Crystal & Symmetry & Functional & net magnetic moment μ [Bohr magnetons per atom] \\
\hline
Co19Ir5 & P-3m1 & DFT-r2SCAN & 1.77 \\
monoclinic Cs3LuH6 & P21/c & DFT-HSE06 & 0.00 \\
monoclinic BiCuF8 & P21/c & HSE06+D3 & 0.00 \\
monoclinic SrY2Al2Ge2Te3 & Cm & r²SCAN+rVV10 & 0.00 \\
tetragonal ThCuGeN & P4/nmm & DFT-r2SCAN & 0.00 \\
orthorhombic SbC2N2F5 & Cmcm & r²SCAN+rVV10 & 0.00 \\
Hf3GaPbB3 & P321 & DFT-r2SCAN & 0.00 \\
BiZn7O3F13 & P21 & r²SCAN+rVV10 & 0.00 \\